With r2SCAN+U+rVV10, we obtain for CoAgRbBr₅ in C2/c an avg. Bader charge (Rb) of 0.86 e, an avg. Bader charge (Ag) of 0.67 e, an avg. Bader charge (Co) of 1.09 e and an avg. Bader charge (Br) of -0.52 e.

Calculations on Al₃Sc₃C₂O₅ in P6₃/mmc with r2SCAN yield an avg. Bader charge (Sc) of 2.01 e, an avg. Bader charge (Al) of 2.46 e, an avg. Bader charge (C) of -2.81 e and an avg. Bader charge (O) of -1.56 e.

With r2SCAN, we obtain for FrRh(SO4)2 in P-1 an avg. Bader charge (Fr) of 0.95 e, an avg. Bader charge (Rh) of 1.57 e, an avg. Bader charge (S) of 4.05 e and an avg. Bader charge (O) of -1.33 e.

With r2SCAN, we obtain for SnCu₂Zr₂ in Cmmm an avg. Bader charge (Zr) of 1.34 e, an avg. Bader charge (Cu) of -0.90 e and an avg. Bader charge (Sn) of -0.89 e.

Calculations on Sr2Rh3AuBi4 in P-4m2 with r2SCAN+rVV10 yield an avg. Bader charge (Sr) of 1.43 e, an avg. Bader charge (Rh) of -0.76 e, an avg. Bader charge (Au) of -0.75 e and an avg. Bader charge (Bi) of 0.05 e.

Calculations on CoK₂Si₄O₁₀ in P1̄ with r2SCAN+U yield an avg. Bader charge (K) of 0.88 e, an avg. Bader charge (Co) of 1.44 e, an avg. Bader charge (Si) of 3.33 e and an avg. Bader charge (O) of -1.65 e.

Calculations on BiY₂Sb in R3̄m with r2SCAN+rVV10 yield an avg. Bader charge (Y) of 1.72 e, an avg. Bader charge (Bi) of -1.67 e and an avg. Bader charge (Sb) of -1.77 e.

With r2SCAN+U, we obtain for Co₂K₃F₇ in C2 an avg. Bader charge (K) of 0.89 e, an avg. Bader charge (Co) of 1.53 e and an avg. Bader charge (F) of -0.82 e.